First-principles data

A surface N atom (bonded to 5 Ti, and to Si of the adsorbate; 0.4 Å above the adsorbate-free surface's top heavy atom) beside intact adsorbed SiBr4 on pristine TiN (100) facet (adsorbed at a surface density of 0.86 × 10¹⁴ per cm²) was studied in r2SCAN+rVV10 (remark: partly dissociated, with a bond stretched by over 18%; at best metastable, as a reacted form is lower), where its length of the shortest nitrogen–titanium bond equals 2.24 Å, its largest bond length d(N–Ti) equals 2.46 Å and its interatomic distance of the N-Si bond (substrate to adsorbate) equals 1.88 Å.